Calculated properties

MoCl5 adsorbed on a full inhibitor layer of aniline (bound by aniline + OH* → C6H6N* + H2O; 4.2 per nm²), less one molecule per cell, on a-HfO2 (6.7 OH/nm²) (in-plane cell area 1.19 nm², pressure of the gas 10 Pa) was studied in transition-state theory on r2SCAN+rVV10 (remark: not checked against measurements; one patch of a glass that a learned potential made; with estimated vibrations), where its log10 of the equilibrium fractional coverage by the intact molecule, ignoring reactions (400 °C) equals -1.6.

H2 adsorbed on amorphous SiO2 with 4.1 OH per square nanometre, following O-H* + MoO2Br2 → O-MoO2Br* + HBr (in-plane cell area 1.45 nm², pressure of the gas 10 Pa) was studied in transition-state theory on rev-vdW-DF2//r2SCAN+rVV10 (remark: not checked against measurements; one patch of a glass that a learned potential made; the slab has a lower form), where its log10 of the equilibrium fractional coverage by the intact molecule, ignoring reactions (250 °C) equals -7.3.

Within transition-state theory on optB88-vdW//r2SCAN+rVV10, HfCl4 adsorbed on a full inhibitor layer of butanethiol (bound by BuSH → C4H9S* + ½ H2; 5.9 per nm²), less one molecule per cell, on clean Mo(110) surface (in-plane cell area 1.54 nm², pressure of the gas 10 Pa) (remark: not checked against measurements; it binds more strongly between the inhibitors; rates may be too high at low temperature; the adsorbed precursor has a lower state, perhaps behind a barrier; with estimated vibrations) is found to have a log10 of the equilibrium fractional coverage by the intact molecule, ignoring reactions (250 °C) of -7.6.

Within transition-state theory on r2SCAN+rVV10, bis(ethylcyclopentadienyl)ruthenium adsorbed on a full inhibitor layer of CF3COOH (bound by CF3COOH + NH2* → C2O2F3* + NH3; 3.4 per nm²), less one molecule per cell, on non-crystalline Si3N4 with 4.3 surface NH2 and 4.3 surface NH per square nanometer (in-plane cell area 1.16 nm², pressure of the gas 10 Pa) (remark: not checked against measurements; one patch of a glass that a learned potential made; the slab has a lower form; with estimated vibrations) is found to have a log10 of the equilibrium fractional coverage by the intact molecule, ignoring reactions (250 °C) of -6.4.

Within transition-state theory on optB88-vdW//r2SCAN+rVV10, trichloro(cyclopentadienyl)hafnium adsorbed on a full inhibitor layer of aniline (bound by aniline → C6H6N* + ½ H2; 1.9 per nm²), less one molecule per cell, on clean Ru(0001) surface (in-plane cell area 1.57 nm², pressure of the gas 10 Pa) (remark: not checked against measurements; with estimated vibrations) is found to have a log10 of the equilibrium fractional coverage by the intact molecule, ignoring reactions (250 °C) of 0.0.

MoO2Cl2 adsorbed on a full inhibitor layer of pyridine (bound by pyridine → pyridine*; 0.9 per nm²) on a-Al2O3 (7.2 OH/nm²) (in-plane cell area 1.11 nm², pressure of the gas 10 Pa) was studied in transition-state theory on optB88-vdW//r2SCAN+rVV10 (remark: not checked against measurements; one patch of a glass that a learned potential made; the slab has a lower form; with estimated vibrations), where its log10 of the equilibrium fractional coverage by the intact molecule, ignoring reactions (400 °C) equals -1.3.

Within transition-state theory on r2SCAN+rVV10, 1,3-diisopropylimidazol-2-ylidene adsorbed on clean Cu(111) surface (in-plane cell area 1.48 nm², pressure of the gas 10 Pa) is found to have a log10 of the equilibrium fractional coverage by the intact molecule, ignoring reactions (250 °C) of 0.0.

Bis(ethylcyclopentadienyl)ruthenium adsorbed on a full inhibitor layer of thiophene (bound by thiophene → C4H3S* + ½ H2; 3.9 per nm²), less one molecule per cell, on clean TiN(100) (in-plane cell area 1.78 nm², pressure of the gas 10 Pa) was studied in transition-state theory on rev-vdW-DF2//r2SCAN+rVV10 (remark: not checked against measurements; with estimated vibrations), where its log10 of the equilibrium fractional coverage by the intact molecule, ignoring reactions (250 °C) equals -5.5.

Within transition-state theory on HSE06-D3(BJ)//r2SCAN+rVV10, trimethoxy(propyl)silane adsorbed on hydroxylated m-ZrO2(-111) slab carrying 4.5 bridging OH per nm² (in-plane cell area 1.33 nm², pressure of the gas 10 Pa) (remark: not checked against measurements; includes a rearrangement of the surface) is found to have a log10 of the equilibrium fractional coverage by the intact molecule, ignoring reactions (250 °C) of 0.0.

Within transition-state theory on ωB97M-V//r2SCAN+rVV10, HfCl4 adsorbed on a-TiO2 (4.1 OH/nm²) (in-plane cell area 1.46 nm², pressure of the gas 10 Pa) (remark: not checked against measurements; one patch of a glass that a learned potential made) is found to have a log10 of the equilibrium fractional coverage by the intact molecule, ignoring reactions (250 °C) of 0.0.

MoCl5 adsorbed on a full inhibitor layer of ethanol (bound by EtOH → C2H5O* + ½ H2; 6.7 per nm²), less one molecule per cell, on clean W(110) surface (in-plane cell area 1.48 nm², pressure of the gas 10 Pa) was studied in transition-state theory on optB88-vdW//r2SCAN+rVV10 (remark: not checked against measurements; each molecule is taken to wait as the bound ion; it binds more strongly between the inhibitors; the adsorbed precursor is ionized, so this holds only at about one per cell; the reference layer relaxed to a lower form; with estimated vibrations), where its log10 of the equilibrium fractional coverage by the intact molecule, ignoring reactions (400 °C) equals 0.0.

Within transition-state theory on optB88-vdW//r2SCAN+rVV10, MoCl5 adsorbed on clean Ir(111) surface (in-plane cell area 1.02 nm², pressure of the gas 10 Pa) (remark: not checked against measurements) is found to have a log10 of the equilibrium fractional coverage by the intact molecule, ignoring reactions (250 °C) of 0.0.

Within transition-state theory on optB88-vdW//r2SCAN+rVV10, tetrakis(dimethylamido)hafnium adsorbed on a full inhibitor layer of trimethoxy(propyl)silane (bound by Si(nPr)(OMe)3 + H* → SiC5H13O2* + CH4O; 1.6 per nm²) on a-Ta2O5 (4.7 OH/nm²) (in-plane cell area 1.27 nm², pressure of the gas 10 Pa) (remark: not checked against measurements; one patch of a glass that a learned potential made; the slab has a lower form; with estimated vibrations) is found to have a log10 of the equilibrium fractional coverage by the intact molecule, ignoring reactions (250 °C) of -4.6.

Within transition-state theory on HSE06-D3(BJ)//r2SCAN+rVV10, tricarbonyl(trimethylenemethane)ruthenium adsorbed on a full inhibitor layer of acetic acid (bound by AcOH + OH* → C2H3O2* + H2O; 5.6 per nm²), less one molecule per cell, on Cu2O(100) with 5.6 bridging OH/nm² (model of native copper oxide) (in-plane cell area 1.43 nm², pressure of the gas 10 Pa) (remark: not checked against measurements; with estimated vibrations) is found to have a log10 of the equilibrium fractional coverage by the intact molecule, ignoring reactions (250 °C) of -7.6.